Computed values

interstitial H near the interface of Al2O3 on Al0.25Ga0.75N(0001), 2.4 Å into the amorphous Al2O3 from interface 1, the Ga face, (0001), of Al0.25Ga0.75N against Al2O3, bonded to 1 O at charge +1, bonded to 3 Al at charge -1, Fermi level at the VBM of Al0.25Ga0.75N, against H2 molecules
functional: HSE06
remark: one site in one model; its depth differs with its charge; not checked against measurements
formation energy of the +1 charge state: -2.34 eV

amorphous indium gallium zinc oxide with an atomic ratio of In:Ga:Zn = 5:1:3, In atom (neighbours O at 2.15, 2.15, 2.17, 2.21, 2.22 and 2.44 Å; nearest metal In at 3.24 Å; 2.68 Å from the defect) at interstitial H (charge +1; as a hydroxyl; nearest metals Zn at 2.3 Å, In at 2.6 Å, In at 2.7 Å, In at 2.7 Å and Zn at 3.0 Å)
functional: r2SCAN
remark: not checked against measurements; a learned potential made the glass; without the cell's charged background, about 0.2 eV higher per unit of positive charge; with the core hole its sign may differ
initial-state contribution to the In 1s binding energy shift from the average over In atoms in the defect-free film: 0.30 eV
In 1s binding energy shift in the initial-state approximation, relative to the same atom without the defect: 0.45 eV

bare W(110) vs. amorphous Si3N4, NH2 and NH densities 4.3 and 4.3 nm⁻², initial uptake of MoCl5 after the inhibitor (dimethylamino)dimethyl(octyl)silane (100 Pa; a layer with a one-molecule gap in each cell wherever it stays), p_precursor = 10 Pa
functional: transition-state theory on r2SCAN+rVV10 (no better than guessing on published processes)
remark: this method missed its lab check on sticking probabilities; first steps on ideal surfaces, not a film's selectivity; one patch of a glass that a learned potential made; the slab has a lower form; this approach missed its lab check on selectivity; uptake on Si3N4 may be too high; uptake on W(110) may be too high
log10 of the ratio of the uptake rate on W(110) to that on Si3N4 at 250 °C: 0.0
log10 of the ratio of the uptake rate on W(110) to that on Si3N4 at 400 °C: 0.1

substrate-free film of 10 cation planes cut parallel to (110) from a halite-type MgO crystal (Fm-3m), 2×2 cell, with 1 × (3 O replaced by 2 N) on each face per 50 Å² cell
functional: r2SCAN+rVV10
remark: not checked against measurements
mean cation–anion bond length in cation layer 1 (numbered from the surface, average of the two faces): 1.990 Å
mean cation–anion bond length in cation layer 2 (numbered from the surface, average of the two faces): 2.068 Å
mean cation–anion bond length in cation layer 3 (numbered from the surface, average of the two faces): 2.110 Å
mean cation–anion bond length in cation layer 4 (numbered from the surface, average of the two faces): 2.091 Å
mean cation–anion bond length in cation layer 5 (numbered from the surface, average of the two faces): 2.094 Å

reaction Ni(iPr-dad)2* → Ni(CH3CH(CH3)NCHCHNC(CH3)CH3)(iPr-dad)* + H* on Ni/Si-terminated NiSi(111) precovered with 13.0 Si per nm², 1.54 nm² cell, iPr-dad: 1,4-diisopropyl-1,4-diazabutadiene
functional: harmonic transition-state theory on rev-vdW-DF2
remark: this method missed its lab check on clean surfaces' barriers; the search may have missed a lower arrangement of the layer
log10 kf(200 °C) in s⁻¹: 7.2
log10 kf(300 °C) in s⁻¹: 8.0
log10 kf(400 °C) in s⁻¹: 8.5
common logarithm of the reaction probability per molecule striking the surface from the gas at 300 °C: -0.9

alpha-quartz silicon dioxide (space group P3_221), substitutional Pd on the Si site (Pd_Si), total magnetic moment 2 μB for q = 0 and 1 μB for q = -1, metastable configuration at q = 0
functional: DD-r2SCAN
remark: a lower state was found; such values missed their lab check
relaxation energy in charge state 0, from the equilibrium geometry of charge state -1: 1.08 eV
Huang–Rhys factor for lattice relaxation after the charge-state change -1 → 0, evaluated in charge state 0: 39
effective phonon energy at charge 0, 0/-1 configuration coordinate: 21 meV
relaxation energy in charge state -1, from the equilibrium geometry of charge state 0: 1.15 eV
Huang–Rhys factor for lattice relaxation after the charge-state change 0 → -1, evaluated in charge state -1: 36
effective phonon energy at charge -1, 0/-1 configuration coordinate: 24 meV

surface vacancy on hcp Ru(10-12), in a larger cell of 128 sites, ideal cut, lowest-energy termination
functional: RPBE
remark: not checked against measurements
E_f (relative to bulk): 0.70 eV

gallium zinc oxide (amorphous, 1 Ga per 2 Zn), H atom (neighbours Zn at 1.64 Å (which has 3 O), Zn at 1.70 Å (4 O); nearest O at 2.65 and 2.77 Å) at interstitial H (charge -1; as H on metal; nearest metals Zn at 1.6 Å, Zn at 1.7 Å, Zn at 2.9 Å, Ga at 3.0 Å and Zn at 3.2 Å)
functional: r2SCAN
remark: such values missed their lab check, which had only other elements; a learned potential made the glass; usually not the lowest form at this charge
quadrupolar coupling C_Q(²H): 0.063 MHz
EFG asymmetry parameter η: 0.32

Y + Ba system (two neutral atoms in free space), most stable electronic state found within the spin-unrestricted approach
functional: scalar-relativistic MP2
remark: less sure, as one determinant describes the pair poorly; unlike r2SCAN's
number of unpaired electrons (nα − nβ) at r = 2.2 Å: 1
number of unpaired electrons (nα − nβ) at r = 2.4 Å: 1

vacuum-separated Hf0.5Zr0.5O2 (100) slab containing 12 cation planes and constructed from the tetragonal structure (space group P42/nmc), orientation given in the axes of a 3.6 × 3.6 × 5.2 Å cell, Hf planes alternating with Zr planes, both faces clean
functional: LDA on r2SCAN+rVV10 geometries
remark: not checked against measurements
energy of the parent bulk crystal relative to the bulk monoclinic (P21/c) phase: 84.5 meV per cation

amorphous form of In2O3, O atom (bonded to 4 In; to 3 In without the defect; 3.41 Å from the defect) at interstitial H (charge +1; as a hydroxyl; nearest metals In at 2.6 Å, In at 2.8 Å, In at 2.9 Å, In at 3.2 Å and In at 3.3 Å)
functional: HSE06 on r2SCAN geometries
remark: such values missed their lab check; a learned potential made the glass; the sign means little, as η is near 1
¹⁷O quadrupole coupling constant (C_Q): 3.13 MHz

gaseous Mg(vinyl)Cl
functional: PBE0-D3(BJ)
R(Mg-C), central atom-ligand: 2.055 Å
R(Mg-Cl), central atom-ligand: 2.188 Å
intrinsic atomic orbital (IAO) charge of the central Mg atom: 1.49 e
QTAIM charge on the central Mg: 1.63 e